| Formula | Space group | System | Functional | Remark | Result |
|---|---|---|---|---|---|
| NiAs-type SnCu | P6$_{3}$/mmc, No. 194 | -2.4% (0001) biaxial strain | DFT-r2SCAN | - | near-Fermi-level density of states (DOS, window half-width ≈ 0.2 eV) 0.300 states/eV per atom; average v$_{F}$ 11.53 10⁵ m/s; intraband plasma frequency ω$_{p}$ (isotropic average) 8.335 eV; free-carrier plasma energy in the ab plane 8.683 eV; Drude plasma frequency for light polarized along c 7.592 eV; ρ$_{0λ}$ averaged over transport directions 9.050 10⁻¹⁶ Ω m² |
| RhTa$_{3}$ | Pm$\bar{3}$m, No. 221 | - | WC | - | near-Fermi-level density of states (DOS, window half-width ≈ 0.2 eV) 1.148 states/eV per atom; average v$_{F}$ 3.736 10⁵ m/s |
| Hf2CN | R3m | - | BLYP | - | near-Fermi-level density of states (DOS, window half-width ≈ 0.2 eV) 0.353 states/eV per atom; average v$_{F}$ 4.918 10⁵ m/s |
| MoZrN$_{2}$ | P4/nmm, No. 129 | - | r2SCAN+rVV10 | - | near-Fermi-level density of states (DOS, window half-width ≈ 0.2 eV) 0.669 states/eV per atom |
| Ru2IrNi | P-6m2 | - | SCAN | - | near-Fermi-level density of states (DOS, window half-width ≈ 0.2 eV) 0.908 states/eV per atom; average v$_{F}$ 4.436 10⁵ m/s |
| TiSe (titanium monoselenide) | P$\bar{6}$m2, No. 187 | - | DFT-r2SCAN | doubtful | near-Fermi-level density of states (DOS, window half-width ≈ 0.2 eV) 0.194 states/eV per atom |
| rock-salt ScS | Fm-3m | - | DFT-PBEsol | - | near-Fermi-level density of states (DOS, window half-width ≈ 0.2 eV) 0.504 states/eV per atom; average v$_{F}$ 7.556 10⁵ m/s; intraband plasma frequency ω$_{p}$ (isotropic average) 6.801 eV; ρ$_{0λ}$ averaged over transport directions 8.482 10⁻¹⁶ Ω m² |
| hexagonal tungsten carbide | P$\bar{6}$m2, No. 187 | - | DFT-PBEsol | - | near-Fermi-level density of states (DOS, window half-width ≈ 0.2 eV) 0.145 states/eV per atom; intraband plasma frequency ω$_{p}$ (isotropic average) 3.315 eV; free-carrier plasma energy in the ab plane 3.352 eV; Drude plasma frequency for light polarized along c 3.240 eV; ρ$_{0λ}$ averaged over transport directions 24.80 10⁻¹⁶ Ω m²; ρ$_{0λ}$ within the basal plane 23.50 10⁻¹⁶ Ω m² |
| HfZr$_{2}$C$_{2}$N | P3m1, No. 156 | - | DFT-PBE | - | near-Fermi-level density of states (DOS, window half-width ≈ 0.2 eV) 0.170 states/eV per atom |
| Ta$_{2}$VN$_{3}$ | P$\bar{6}$m2, No. 187 | lattice fixed to that of Ta$_{2}$NbN$_{3}$ | DFT-r2SCAN | - | near-Fermi-level density of states (DOS, window half-width ≈ 0.2 eV) 0.057 states/eV per atom |
| φ-AgIn$_{2}$ | - | - | DFT (LDA) | - | near-Fermi-level density of states (DOS, window half-width ≈ 0.2 eV) 0.378 states/eV per atom |
| ZrAl$_{2}$ (zirconium dialuminide) | P6/mmm, No. 191 | - | DFT-PBEsol | doubtful | near-Fermi-level density of states (DOS, window half-width ≈ 0.2 eV) 0.399 states/eV per atom |
| Ti$_{3}$AlGe | Pm$\bar{3}$m, No. 221 | - | DFT-PBE | - | near-Fermi-level density of states (DOS, window half-width ≈ 0.2 eV) 0.962 states/eV per atom; polycrystalline shear modulus in the Voigt-Reuss-Hill approximation 35.74 GPa; Young's modulus E in the Hill approximation 94.72 GPa; elastic stiffness c11 251.9 GPa; elastic stiffness c12 9.43 GPa; elastic stiffness c44 10.57 GPa |
| Nb$_{2}$AlC | P6$_{3}$/mmc, No. 194 | lattice fixed to that of Nb$_{2}$SC | DFT-PBEsol | - | near-Fermi-level density of states (DOS, window half-width ≈ 0.2 eV) 0.326 states/eV per atom |
| CsHgBr$_{3}$ | Pm$\bar{3}$m, No. 221 | - | DFT-PBE | doubtful | near-Fermi-level density of states (DOS, window half-width ≈ 0.2 eV) 0.145 states/eV per atom |
| TaTiRu$_{2}$ | P4/mmm, No. 123 | - | DFT-PBE | - | near-Fermi-level density of states (DOS, window half-width ≈ 0.2 eV) 0.822 states/eV per atom; average v$_{F}$ 3.251 10⁵ m/s |